Calculated properties

| Crystal | Space group | System | Theory | Remark | Result |
|---|---|---|---|---|---|
| amorphous InGaZnO_x (In/Ga/Zn molar ratio 3/1/1) | - | In atom (bonded to 6 O at 2.10 to 2.51 Å), pristine, quenched model 4 | r2SCAN with semicore states | such values missed their lab check, which had only other elements; a learned potential made the glass | ¹¹⁵In quadrupole coupling C_Q (eQV_zz/h) 203 MHz |
| Si<sub>2</sub>H<sub>6</sub>* → 2 SiH<sub>3</sub>* on Cl-precovered Rh(111) (6.0 Cl/nm²) | - | slab cell with a surface area of 1.01 nm² | harmonic transition-state theory on RPBE//rev-vdW-DF2 | it may split as it lands; the path may rise further; only an estimate, as no saddle converged; further bonds break past the saddle; the reactant is unbound in this method, so this means little | log10 of the forward rate coefficient in s⁻¹ at 200 °C 12.1; log10 of the forward rate coefficient in s⁻¹ at 300 °C 12.1; log10 of the forward rate coefficient in s⁻¹ at 400 °C 12.1 |
| surface reaction Al(CH<sub>3</sub>CH(CH<sub>2</sub>)CH<sub>3</sub>)3(ads) + Ta(CH<sub>3</sub>)<sub>3</sub>Cl<sub>2</sub>(ads) → Al(CH<sub>3</sub>CH(CH<sub>2</sub>)CH<sub>3</sub>)3Cl(ads) + Ta(CH<sub>3</sub>)<sub>3</sub>Cl(ads) on Al-terminated Al<sub>3</sub>Ta(110) | - | - | RPBE//rev-vdW-DF2 | this method puts whole depositions too far uphill; an adsorbed state has a lower form, perhaps behind a barrier | surface reaction energy ΔE, each adsorbate in its own cell -1.37 eV |
| 104° asymmetric (2 -3 5)/(-1 0 -1) grain boundary in NiSi (structure type MnP) decorated with O interstitials | - | site ranked 80 of 156 by stability with a machine-learned interatomic potential (1 = most stable), 0.79 solute atoms/nm² | r2SCAN + Landauer transport | this method missed its lab check on pure metals' clean boundaries; may depend on the cell's size; may not be converged | excess specific resistance relative to the clean boundary 0.19 fΩ m²; specific resistance 2.13 fΩ m²; mean electron reflectivity seen from the (2 -3 5) grain 54.3 %; mean electron reflectivity seen from the (-1 0 -1) grain 57.7 %; Landauer–Büttiker conductance per unit area 0.2637 ×10¹⁵ S/m² |
| gaseous CuCl(py) | - | name: chloro(pyridine)copper | r2SCAN-D4//ωB97X-D3(BJ) | not checked against measurements; the double hybrid and the other functionals disagree | VIE 8.28 eV; adiabatic ionisation energy 8.21 eV |
| MoS<sub>2</sub> multilayer with 3 layers ordered AbA, CaC, AbA from bottom to top | - | anions in capital letters, lowest plane first, gate-doped equally from both sides, carrier distribution at 300 K, atoms not allowed to move | DFT (LDA) | not checked against measurements; rough if the carriers fill a light pocket | E<sub>F</sub> − E<sub>VBM</sub> at a hole doping of 3×10¹³ cm⁻² -93 meV; E<sub>F</sub> − E<sub>VBM</sub> at a hole doping of 1×10¹³ cm⁻² -20 meV; E<sub>F</sub> − E<sub>VBM</sub> at a hole doping of 0.3×10¹³ cm⁻² 22 meV; Fermi energy measured from the conduction band edge at a sheet electron density of 0.3×10¹³ cm⁻² -71 meV; Fermi energy measured from the conduction band edge at a sheet electron density of 1×10¹³ cm⁻² -37 meV; Fermi energy measured from the conduction band edge at a sheet electron density of 3×10¹³ cm⁻² -3 meV |
| zinc blende Ga<sub>0.75</sub>Sc<sub>0.25</sub>N doped with 2.08% Gd on the cation sites | - | zero stress, one Ga<sub>35</sub>Sc<sub>12</sub>GdN<sub>48</sub> special quasirandom structure (SQS) | DFT-PBEsol | the same calculation in HSE06 missed its lab check; 4f levels left out | computed band gap (counting any defect levels) 2.2 eV |
| Lu4Ni13C4 | Cmmm | r2SCAN structure, axes c < a < b | DFT-HSE06 | - | ⟨v<sub>F</sub>⟩ 3.17 ×10⁵ m/s |